Simulation summary

| Crystal | Case | Method | Remark | Result |
|---|---|---|---|---|
| amorphous Ga-Zn oxide (Ga:Zn = 5:1) | Ga atom (bonded to 4 O; 3.55 Å from the defect) at an O vacancy holding two H (charge +2; as one H on metal and a hydroxyl; the missing O was bonded to 3 Ga; nearest metals Ga at 1.6 Å, Ga at 2.6 Å, Ga at 3.0 Å, Ga at 3.3 Å and Ga at 3.3 Å) | LAK on r2SCAN geometries | such values missed their lab check; a learned potential made the glass | ⁷¹Ga quadrupolar coupling constant C_Q 14.1 MHz |
| amorphous In-Ga oxide (In:Ga = 1:5) | Ga atom (bonded to 5 O; to 4 O without the defect; 3.82 Å from the defect) at an O vacancy (charge +2; the missing O was bonded to 3 Ga; nearest metals Ga at 1.6 Å, Ga at 2.4 Å, Ga at 3.1 Å, In at 3.3 Å and Ga at 3.6 Å) | HSE06 on r2SCAN geometries | such values missed their lab check; a learned potential made the glass; includes a lasting rearrangement of the glass; the sign means little, as η is near 1 | ⁷¹Ga quadrupolar coupling constant C_Q -18.8 MHz |
| amorphous multicomponent oxide with In, Ga and Zn cations in a mole ratio of 2:3:1 | Ga atom (bonded to 5 O; to 6 O without the defect; 2.20 Å from the defect) at an O vacancy (charge 0; the missing O was bonded to 2 In and 2 Ga; nearest metals Ga at 1.6 Å, In at 2.0 Å, In at 2.2 Å, Ga at 2.2 Å and Zn at 3.5 Å) | r2SCAN | such values missed their lab check; a learned potential made the glass | ⁷¹Ga quadrupolar coupling constant C_Q 17.8 MHz; EFG asymmetry parameter η 0.73 |
| amorphous form of Ga2O3 | Ga atom (bonded to 4 O; 3.16 Å from the defect) at an O vacancy holding one H (charge +1; as H on metal; the missing O was bonded to 3 Ga; nearest metals Ga at 1.9 Å, Ga at 1.9 Å, Ga at 2.2 Å, Ga at 3.2 Å and Ga at 3.4 Å) | HSE06 on r2SCAN geometries | such values missed their lab check; a learned potential made the glass | ⁷¹Ga quadrupolar coupling constant C_Q 27.0 MHz |
| non-crystalline In-Ga oxide of metal composition In:Ga = 1:2 | Ga atom (bonded to 5 O; 3.34 Å from the defect) at an O vacancy holding one H (charge -1; as H on metal; the missing O was bonded to 1 In and 3 Ga; nearest metals Ga at 1.7 Å, Ga at 1.9 Å, Ga at 2.2 Å, In at 2.5 Å and Ga at 3.4 Å) | LAK on r2SCAN geometries | such values missed their lab check; a learned potential made the glass; it may ionize in a larger cell; metals trap two of the electrons, and in HSE06 such forms are almost never as stable as charge +1 | ⁷¹Ga quadrupolar coupling constant C_Q 14.6 MHz |
| amorphous multicomponent oxide with In, Ga and Zn cations in a mole ratio of 1:2:1 | Ga atom (bonded to 5 O at 1.91 to 2.00 Å), defect-free, quenched sample 8 | r2SCAN with semicore states | such values missed their lab check; a learned potential made the glass | ⁷¹Ga quadrupolar coupling constant C_Q 24.5 MHz |
| amorphous multicomponent oxide with In, Ga and Zn cations in a mole ratio of 3:2:1 | Ga atom (bonded to 5 O; 3.01 Å from the defect) at interstitial H (charge -1; as a hydroxyl; nearest metals In at 2.6 Å, Zn at 2.6 Å, In at 2.7 Å, Ga at 2.8 Å and Ga at 3.0 Å) | r2SCAN | such values missed their lab check; a learned potential made the glass; it may ionize in a larger cell; metals trap two of the electrons, and in HSE06 such forms are almost never as stable as charge +1 | ⁷¹Ga quadrupolar coupling constant C_Q -25.5 MHz; EFG asymmetry parameter η 0.33 |
| non-crystalline Ga-Zn oxide of metal composition Ga:Zn = 2:1 | Ga atom (neighbours O at 1.80, 1.84, 1.87 and 1.88 Å; nearest metal Ga at 2.93 Å; 2.28 Å from the defect) at interstitial H (charge +1; as a hydroxyl; nearest metals Ga at 2.3 Å, Ga at 2.4 Å, Ga at 2.6 Å, Ga at 3.3 Å and Ga at 3.3 Å) | LAK on r2SCAN geometries | such values missed their lab check; a learned potential made the glass | ⁷¹Ga quadrupolar coupling constant C_Q -17.1 MHz; EFG asymmetry parameter η 0.82 |
| amorphous multicomponent oxide with In, Ga and Zn cations in a mole ratio of 1:4:1 | Ga atom (bonded to 4 O at 1.78 to 1.87 Å) (the lower in coupling of 2 such), defect-free, quenched sample 5 | LAK on r2SCAN geometries | such values missed their lab check; a learned potential made the glass | ⁷¹Ga quadrupolar coupling constant C_Q -21.0 MHz |